Simulation summary

crystal  symmetry  system  theory  remark  result
titanium diboride  P6/mmm  Fe in solid solution, rich limits set by the pure elements or spontaneous vacancies, ignoring other compounds  RPBE on r2SCAN geometries  the same calculation in r2SCAN missed its lab check; may not be converged with the cell's size; this route is in doubt  equilibrium activation energy of diffusion by Ti vacancies, from its most stable site (Ti-rich) 10.08 eV; equilibrium activation energy of diffusion by Ti vacancies, from its most stable site (B-rich) 6.70 eV
titanium carbide  Fm-3m  Rh in solid solution, rich limits set by the pure elements or spontaneous vacancies, ignoring other compounds  RPBE on r2SCAN geometries  the same calculation in r2SCAN missed its lab check; this route is in doubt  equilibrium activation energy of diffusion by Ti vacancies, from its most stable site (Ti-rich) 8.40 eV; equilibrium activation energy of diffusion by Ti vacancies, from its most stable site (C-rich) 7.90 eV
RuTi  Pm-3m  Re in solid solution, rich limits set by the pure elements or spontaneous vacancies, ignoring other compounds  PBEsol on r2SCAN geometries  the same calculation in r2SCAN missed its lab check; may not be converged with the cell's size; this route is in doubt  equilibrium activation energy of diffusion by Ti vacancies, from its most stable site (Ru-rich) 6.10 eV; equilibrium activation energy of diffusion by Ti vacancies, from its most stable site (Ti-rich) 10.63 eV
titanium nitride  Fm-3m  Ca in solid solution, rich limits set by the pure elements or spontaneous vacancies, ignoring other compounds  PBEsol on r2SCAN geometries  the same calculation in r2SCAN missed its lab check  equilibrium activation energy of diffusion by Ti vacancies, from its most stable site (Ti-rich) 6.38 eV; equilibrium activation energy of diffusion by Ti vacancies, from its most stable site (N-rich) 3.84 eV